Computed values

r²SCAN gives YPt2In (P63/mmc, #194) a mass per unit volume of 12.22 g/cc, an E_compound − E_competing phases of -42 meV/atom, a cohesive energy per atom of 5.54 eV atom⁻¹ and a DOS(EF) of 0.56 per eV per atom.
r2SCAN+rVV10 gives MgSn(BO3)2 (R-3) a B0 of 159 GPa.
r2SCAN+U predicts that orthorhombic perovskite rubidium niobate has a mass per unit volume of 5.45 g/cc and an E_compound − E_competing phases of 28 meV/atom.
GGA-PBE gives La3Ir4Si3 (Cmcm, #63) a B0 of 132 GPa.